Calculated properties

bare (111) surface of Cu₂O, ordered monolayer of the amine C4H11N (R-NH2 → RNH2*, R = butyl), 1-molecule cell, 3.23 molecules/nm²
functional: rev-vdW-DF2
remark: this kind of calculation missed its lab check; such changes were mostly too negative; a non-stoichiometric surface may be more stable; includes a rearrangement of the surface
change in work function on coating (the step in the vacuum level, with no band bending): -2.47 eV